Compound & Space group & System & Theory & Remark & Density of states within about 0.4 eV of the Fermi level [states/eV per atom] \\
\hline
breithauptite (NiSb) & - & (11$\bar{2}$0) facet, 5.9 Å film & GGA-PBEsol & - & 0.677 \\
monoclinic ordered PtGe$_{0.5}$Si$_{0.5}$ & Pm & Al replacing Ge (site 4 of 4), 1 in 8 & GGA-PBEsol & doubtful: the average over energy may be far from the value at the Fermi level itself, and can even change the other way & 0.242 \\